Simulation summary

formula & symmetry & case & method & remark & result \\
\hline
near-interface V_O, amorphous Al$_{2}$O$_{3}$ on 1L MoS$_{2}$ & - & 6.2 Å from interface 1 in a-Al$_{2}$O$_{3}$, coordinated by 3 Al & HSE06+D3(BJ) & one site in one model; one charge is only metastable; a nearby site is lower; a lower state of another sort isn't counted; includes a wider rearrangement of the stack; not converged with the cell's size; a lower structure may be missing; this method missed its lab check; includes rebonding & vertical level above valence band of monolayer MoS2 (charge +1 to +2) 0.61 eV; relaxation energy after the vertical transition (charge +1 to +2) 2.74 eV; mass-weighted displacement ΔQ between the charge states (+2/+1) 17.1 amu^½ Å \\
hexagonal lanthanum(III) oxide & P-3m1 & Ge$_{La}$–Ge$_{La}$ pair, most stable geometry for each charge state & DD-r2SCAN & the pair may not be bound; not checked against measurements & transition level above valence band (+2/0) 3.41 eV; pressure coefficient of the transition level's height above the valence band (+2/0) -6 meV/GPa; pressure coefficient of the transition level's depth below the conduction band (+2/0) 9 meV/GPa \\
In-Ga-O in the amorphous phase (In:Ga at. ratio 2:1) & - & Ga atom (bonded to 6 O; to 5 O without the defect; 2.52 Å from the defect) at an O vacancy holding two H (charge +2; as one H on metal and a hydroxyl; the missing O was bonded to 1 In and 2 Ga; nearest metals Ga at 1.8 Å, Ga at 2.0 Å, In at 2.6 Å, In at 3.3 Å and In at 3.3 Å) & r2SCAN & such values missed their lab check; a learned potential made the glass; includes a lasting rearrangement of the glass & quadrupole coupling C_Q of ⁷¹Ga 24.0 MHz; field-gradient asymmetry η 0.19 \\
cubic Y2O3 & Ia-3 & Zn on Y's site, on the Y site with 6 O neighbours at a mean 2.28 Å, net spin 1 μB at charge -2 and 0 μB at charge -3 & r2SCAN & it has rearranged away from the named sites; one charge is never the lowest (negative U); the host also self-traps holes; such values missed their lab check & emission width at 0 K (hole capture at charge -3) 0.51 eV \\
(111)-twinned MnP-type NiSi with Ni replaced by Ru at the twin boundary & - & with 0.88 solute atoms per square nanometre & r2SCAN + Landauer transport & this method missed its lab check on pure metals' clean boundaries; may not be converged & specific resistance added to the clean boundary's 0.060 fΩ m²; specific resistance 1.61 fΩ m²; mean electron reflection probability 49.7 %; Landauer conductance per area 0.3079 ×10¹⁵ S/m² \\
HfZrO4 & Pc & Si on Hf's site next to Sr on Hf's site, polar orthorhombic phase, Hf and Zr in alternate (001) planes, charge -1, spin 1/2, about C1 symmetry, nucleus: Si with 4 O at 1.66 to 1.68 Å, part of the defect, 3.02 Å from the atom with the most spin & DD-PBE0 on HSE06 geometries & this charge is never the stable one; the isotropic part lacks core polarization & isotropic ²⁹Si hyperfine coupling a 14.2 MHz; axial ²⁹Si hyperfine coupling b (A∥ = a + 2b) -0.59 MHz \\
amorphous oxide with a metal composition of In:Ga:Zn = 3:2:1 & - & O atom (bonded to 3 In and 1 Zn; to 4 In and 1 Zn without the defect; 3.11 Å from the defect) at an O vacancy holding two H (charge +2; as one H on metal and a hydroxyl; the missing O was bonded to 2 In, 1 Ga and 1 Zn; nearest metals Zn at 1.8 Å, Ga at 1.9 Å, In at 2.8 Å, In at 2.8 Å and In at 3.2 Å) & LAK on r2SCAN geometries & such values missed their lab check; a learned potential made the glass & quadrupole coupling C_Q of ¹⁷O -1.82 MHz \\
amorphous oxide with a metal composition of In:Ga:Zn = 2:1:1 & - & In atom (bonded to 6 O at 2.05 to 2.60 Å), quenched structure 8, no defects & r2SCAN & such values missed their lab check, which had only other elements; a learned potential made the glass & quadrupole coupling C_Q of ¹¹⁵In -203 MHz; field-gradient asymmetry η 0.54 \\
single Ni adatom on single-layer WS$_{2}$ with its in-plane lattice constant expanded by 1.5% in both directions & - & - & r2SCAN+rVV10 & this method missed its lab check on metal adatoms & adsorption energy from the free atom (negative if bound) -3.045 eV \\
RuF5 adsorbed on Ru/Si-terminated CsCl-type RuSi(110) precovered with 3.1 N(CH3)2 per nm² & - & supercell area of 0.97 nm² & optB88-vdW//rev-vdW-DF2 & the same calculation in rev-vdW-DF2 missed its lab check on clean surfaces; an adsorbed state may be short-lived & adsorption energy (negative if bound) -4.76 eV \\
β-gallia & - & Mg$_{Ga}$–Zn$_{Ga}$ pair, charge -1, spin 1/2, on the Ga site with 4 O at a mean 1.84 Å and the Ga site with 6 O at a mean 2.00 Å, about C1 symmetry, nucleus: Ga with 4 O at 1.83 to 1.86 Å, 3.3 Å from the atom with the most spin & HSE06 & - & quadrupole coupling eQVzz/h of ⁶⁹Ga -18.4 MHz; field-gradient asymmetry η 0.51; net spin on the atom (in its Voronoi cell) -0.002 electrons; net s spin on the atom (in its PAW sphere) -0.001 electrons; net p spin on the atom (in its PAW sphere) -0.002 electrons; net d spin on the atom (in its PAW sphere) 0.001 electrons \\
zincblende zinc(II) sulfide & - & Ba$_{Zn}$ center & r2SCAN with HSE06 band edges & such peaks were too low in GaN & emission peak if radiative (electron capture at charge +1) 2.55 eV \\
the reaction CH3CHCH2* → CH2CHCH2* + H* on Ir(211) precovered with 7.3 CO per nm² & - & 1.09 nm² cell & harmonic transition-state theory on rev-vdW-DF2 & this method missed its lab check on clean surfaces' barriers; the layer rearranges into a higher form than its reference, and a lower one may exist; the layer rearranges into a lower form than its reference; the layer has a lower arrangement that the search missed; the barrier may be too high, as the path starts above the reactants' lowest state & log10 of the backward rate constant in s⁻¹ (300 °C, per site at unit coverages) 7.1 \\
GaAl7N8 & Cm & Nb on Al's site, an ordered alloy, on the 4b site with 4 N neighbours at a mean 1.89 Å & HSE06 & a charge may not be stable & lowest stable charge -1 e \\
layered hexagonal AlN alloyed with In and Gd (4.17% and 4.17% of the cation sublattice, respectively), flat layers imposed & - & relaxed lattice parameters and positions (zero stress), one Al$_{44}$In$_{2}$Gd$_{2}$N$_{48}$ SQS, no configurational averaging & r2SCAN+rVV10 & - & mean Bader charge of Al 2.52 e; mean Bader charge of In 1.64 e; mean Bader charge of Gd 1.85 e; mean Bader charge of N -2.46 e \\
a-TiSi$_{2}$O$_{6}$ & - & reaction Si-O + H2O → Si-OH + H-O of one molecule with one Si-O bond, one reaction site chosen for a low transition state: 1.61 Å bond, attacked Si 4-fold coordinated by O, leaving O linked to 1 Si and 2 Ti, making angles of 111° and 138° with the bond & transition-state theory on r2SCAN+rVV10 & not checked against measurements; a learned potential made the glass; other bonds change too; the search is unsure in glasses with a metal; includes the molecule's move from another atom, where it may react more easily; the attacked bond doesn't fully break; no tunnelling or back reaction & log10 of the rate constant in s⁻¹ (once the molecule is beside the bond, 400 °C) 6.1; log10 of the rate constant in s⁻¹ (once the molecule is beside the bond, 900 °C) 9.1 \\